Computed values

| formula | system | theory | remark | quadrupole coupling constant C_Q of ¹¹⁵In [MHz] |
|---|---|---|---|---|
| amorphous InGaZnO_x (In/Ga/Zn molar ratio 2/1/1) | In atom (bonded to 6 O; 3.97 Å from the defect) at an O vacancy with one H 2.3 Å away (charge -1; as H on metal; the missing O was bonded to 1 In, 1 Ga and 1 Zn; the metals nearest to the vacant site are Ga at 1.6 Å, In at 1.8 Å, Zn at 2.6 Å, Zn at 2.9 Å and Ga at 3.4 Å) | LAK on r²SCAN geometries | such values missed their lab check, which had only other elements; a learned potential made the glass; metals trap two of the electrons, and in HSE06 such forms are almost never as stable as charge +1 | 248 |